Simulation summary

TiMoN2 (P-6m2) by LDA => unit-cell edge length a 2.853 Å, c 5.311 Å, density ρ 7.624 g cm⁻³, mean NN distance 2.114 Å, avg. distance from Ti to its 6 NNs 2.118 Å
Pd3 Pt2 (Immm, #71) by PBE => unit-cell edge length a 2.785 Å, lattice parameter b 3.964 Å, c 13.93 Å, density ρ 15.33 g cm⁻³, mean NN distance 2.780 Å, avg. distance from Pt to its 12 NNs 2.791 Å
S1 Sb2 Se1 Te1, 2D sheet, parallel bilayer, Te-on-Sb stacking by PBE+D3(BJ) => unit-cell edge length a 4.041 Å, mean NN distance 2.854 Å, thickness t measured between outermost atomic centres 16.64 Å, center-to-center interlayer distance 9.779 Å
tungsten diselenide, 2D sheet, 180°-twisted bilayer with Se in the hollow position by rev-vdW-DF2 => unit-cell edge length a 3.302 Å, mean NN distance 2.543 Å, thickness t measured between outermost atomic centres 10.07 Å, center-to-center interlayer distance 6.708 Å
S1 Ta1 Te1, 2D sheet, parallel bilayer, S-on-Ta stacking by PBE+D3(BJ) => unit-cell edge length a 3.481 Å, mean NN distance 2.577 Å, thickness t measured between outermost atomic centres 9.778 Å, center-to-center interlayer distance 6.401 Å
ordered Hg0.5Zn0.5Se (R3m, #160) by PBE => unit-cell edge length a 4.235 Å, c 20.91 Å, density ρ 6.503 g cm⁻³, mean NN distance 2.544 Å, avg. distance from Se to its 4 NNs 2.604 Å
rutile titanium dioxide by PBE => unit-cell edge length a 4.647 Å, c 2.968 Å, density ρ 4.139 g cm⁻³, mean NN distance 1.960 Å, avg. distance from Ti to its 6 NNs 1.975 Å [experiment: a = 4.58, c = 2.95 Å (rutile), density = 4.25 g/cm³ (rutile)]
CdZn3Se2Te2 (P3m1) by LDA => unit-cell edge length a 4.140 Å, c 13.81 Å, density ρ 5.846 g cm⁻³, mean NN distance 2.506 Å, avg. distance from Se to its 4 NNs 2.491 Å
indium monoselenide, 2D sheet, two monolayers in the same orientation, selenium above selenium by PBE+D3(BJ) => unit-cell edge length a 4.018 Å, mean NN distance 2.659 Å, thickness t measured between outermost atomic centres 14.48 Å, center-to-center interlayer distance 9.093 Å
tantalum disulfide, 2D sheet, two monolayers in the same orientation, sulfur above sulfur by PBE+D3(BJ) => unit-cell edge length a 3.337 Å, mean NN distance 2.468 Å, thickness t measured between outermost atomic centres 9.462 Å, center-to-center interlayer distance 6.372 Å
Pt1 S1 Se1, 2D sheet, 180°-twisted bilayer, Se-on-Se stacking by PBE+D3(BJ) => unit-cell edge length a 3.628 Å, mean NN distance 2.443 Å, thickness t measured between outermost atomic centres 7.758 Å, center-to-center interlayer distance 5.197 Å
GST124, 2D sheet by rev-vdW-DF2 => unit-cell edge length a 4.236 Å, mean NN distance 2.979 Å, thickness t measured between outermost atomic centres 11.14 Å
zirconium disulfide, 2D sheet by PBE+D3(BJ) => unit-cell edge length a 3.647 Å, mean NN distance 2.562 Å, thickness t measured between outermost atomic centres 2.920 Å
titanium diselenide, 2D sheet, 180°-twisted bilayer, Se-on-Se stacking by PBE+D3(BJ) => unit-cell edge length a 3.478 Å, mean NN distance 2.544 Å, thickness t measured between outermost atomic centres 9.672 Å, center-to-center interlayer distance 6.536 Å
antimony(III) telluride, 2D sheet, bilayer, 180° twist, Te on top of Sb by PBE+D3(BJ) => unit-cell edge length a 4.243 Å, mean NN distance 3.027 Å, thickness t measured between outermost atomic centres 17.58 Å, center-to-center interlayer distance 10.18 Å
2H-silver cobalt oxide by PBEsol => unit-cell edge length a 2.841 Å, c 12.26 Å, density ρ 7.705 g cm⁻³, mean NN distance 1.950 Å, avg. distance from Co to its 6 NNs 1.894 Å